Calculated properties

CuBa2O2ClBr (space group No. 107), constrained to the Sr2CuO2ClBr lattice
functional: AM05
DOS near E_F (about ±0.2 eV): 0.119 states/eV per atom

InB3P3As (space group Cm), at 2 GPa
functional: DFT-LDA
DOS near E_F (about ±0.2 eV): 0.055 states/eV per atom

Ir2FeAg (space group No. 225)
functional: SOGGA
DOS near E_F (about ±0.2 eV): 0.992 states/eV per atom
average band velocity magnitude at E_F: 3.103 10⁵ m/s
spin polarization near the Fermi level: 62.92 %
max. atomic spin moment m_s: 2.898 μB

MgScIr4 (space group F-43m), +1% uniaxial strain along [111], other dimensions held
functional: HSE12s+SOC
DOS near E_F (about ±0.2 eV): 0.706 states/eV per atom

AlB2-type ZrB2, -3% [1-100] uniaxial strain
functional: DFT (PBEsol)
DOS near E_F (about ±0.2 eV): 0.098 states/eV per atom
E_strain: 16.41 meV per atom
σ (uniaxial, tension positive): -17.82 GPa

RhTa4Si (space group No. 97)
functional: r2SCAN meta-GGA
DOS near E_F (about ±0.2 eV): 0.792 states/eV per atom
Voigt–Reuss–Hill shear modulus: 93.25 GPa
VRH Young's modulus: 246.7 GPa
stiffness matrix element C11: 334.6 GPa
stiffness matrix element C12: 202.2 GPa
stiffness matrix element C13: 162.2 GPa

Mo4Al2Nb3 (space group No. 164)
functional: optB86b-vdW
DOS near E_F (about ±0.2 eV): 0.659 states/eV per atom

Nb3B4 (space group No. 71), +2.4% [100] uniaxial strain
functional: optPBE-vdW
DOS near E_F (about ±0.2 eV): 0.299 states/eV per atom

IrTi8 (space group No. 139), 8 GPa
functional: DFT (PBEsol)
DOS near E_F (about ±0.2 eV): 1.598 states/eV per atom

NiAs-type ScTe, -2.4% [11-20] uniaxial strain
functional: PBEsol+SOC
DOS near E_F (about ±0.2 eV): 0.845 states/eV per atom
average band velocity magnitude at E_F: 2.955 10⁵ m/s

FeRhCaAsP (space group No. 44), +2.25% shear deformation between [010] and [001]
functional: DFT (PBEsol)
remark: doubtful: it relaxed to a cell whose proportions differ from the given one's by over 8%
DOS near E_F (about ±0.2 eV): 0.487 states/eV per atom
E_strain: 1.518 meV per atom
shear stress: 1.412 GPa

Hf3Te2 (space group No. 139), (001) in-plane biaxial strain of +1.2%
functional: TASK
DOS near E_F (about ±0.2 eV): 0.366 states/eV per atom

Ir3Ta4 (space group No. 191)
functional: v2-sregTM
DOS near E_F (about ±0.2 eV): 0.697 states/eV per atom

RbSbV2O6 (space group No. 121), 9 GPa
functional: r2SCAN meta-GGA
DOS near E_F (about ±0.2 eV): 0.323 states/eV per atom
spin polarization near the Fermi level: 99.99 %
max. atomic spin moment m_s: 1.076 μB

Al2Ni (space group No. 12)
functional: rSCAN
DOS near E_F (about ±0.2 eV): 0.376 states/eV per atom

Al3Pd4La2Si (space group No. 115), under biaxial strain of +2.4% in the (100) plane, other dimensions fixed
functional: HSE06 hybrid DFT
remark: doubtful
DOS near E_F (about ±0.2 eV): 0.484 states/eV per atom

Ba2MgAg3Sn4 (space group P-4m2)
functional: LAK
DOS near E_F (about ±0.2 eV): 0.435 states/eV per atom

Ir2Sc4Mg (space group No. 166)
functional: HSE06 hybrid DFT
DOS near E_F (about ±0.2 eV): 0.503 states/eV per atom
Voigt–Reuss–Hill shear modulus: 29.95 GPa
VRH Young's modulus: 82.21 GPa
stiffness matrix element C11: 146.3 GPa
stiffness matrix element C12: 84.89 GPa
stiffness matrix element C13: 82.95 GPa

NiCoFeV (space group No. 47), constrained to the VRuCoNi lattice
functional: DFT (PBEsol)
remark: doubtful
DOS near E_F (about ±0.2 eV): 0.566 states/eV per atom
average band velocity magnitude at E_F: 2.924 10⁵ m/s
spin polarization near the Fermi level: -72.46 %
max. atomic spin moment m_s: 1.920 μB
magnetocrystalline anisotropy per atom (positive favours an easy axis over an easy plane): -0.012 meV per atom
magneto-crystalline anisotropy energy (MAE) per volume (positive values favour an easy axis): -0.166 MJ/m³

Pb2FeMoO6 (space group Fm-3m)
functional: r2SCAN meta-GGA
DOS near E_F (about ±0.2 eV): 0.191 states/eV per atom
spin polarization near the Fermi level: -100 %
max. atomic spin moment m_s: 3.937 μB

CsCl-type GaCo, 20 GPa
functional: r2SCAN meta-GGA
DOS near E_F (about ±0.2 eV): 0.534 states/eV per atom
average band velocity magnitude at E_F: 2.928 10⁵ m/s

Mg4Rh2PtAu (space group R-3m), +1% biaxial strain in the (0001) plane
functional: DFT-LDA
DOS near E_F (about ±0.2 eV): 0.196 states/eV per atom

In5N3As2 (space group No. 160)
functional: DFT-LDA
remark: doubtful
DOS near E_F (about ±0.2 eV): 0.109 states/eV per atom

VTe2 (space group No. 186), 0.5 GPa
functional: rev-vdW-DF2
DOS near E_F (about ±0.2 eV): 0.675 states/eV per atom
spin polarization near the Fermi level: -0.59 %
orbital contribution to the magnetic moment of the most magnetic element: -0.013 μB

Sn4AgMgBa4 (space group No. 8), +4.5% shear deformation between [100] and [010]
functional: r2SCAN meta-GGA
DOS near E_F (about ±0.2 eV): 0.401 states/eV per atom
E_strain: 4.638 meV per atom
shear stress: 0.944 GPa

Ta4Pt5Pd (space group P4/mmm), on the lattice of V4Pt5Pd
functional: r2SCAN+SOC
DOS near E_F (about ±0.2 eV): 0.501 states/eV per atom

Pd8NbTi (space group No. 83), 6 GPa
functional: DFT-LDA
DOS near E_F (about ±0.2 eV): 0.898 states/eV per atom

Sc4SbTe3 (space group No. 25)
functional: r2SCAN+D3(BJ)-ATM
DOS near E_F (about ±0.2 eV): 0.565 states/eV per atom

B2 InRh, +0.5% [111] uniaxial strain
functional: r2SCAN meta-GGA
DOS near E_F (about ±0.2 eV): 0.585 states/eV per atom
average band velocity magnitude at E_F: 3.914 10⁵ m/s
E_strain: 0.237 meV per atom
σ (uniaxial, tension positive): 1.036 GPa

Hf2Mg2C (space group R-3m)
functional: rMS-RPBEl
DOS near E_F (about ±0.2 eV): 0.405 states/eV per atom

HfSi (space group P63/mmc)
functional: WC
DOS near E_F (about ±0.2 eV): 0.179 states/eV per atom
average band velocity magnitude at E_F: 4.324 10⁵ m/s

AlCuAgNi (space group No. 47)
functional: OFR2
DOS near E_F (about ±0.2 eV): 0.429 states/eV per atom
average band velocity magnitude at E_F: 5.863 10⁵ m/s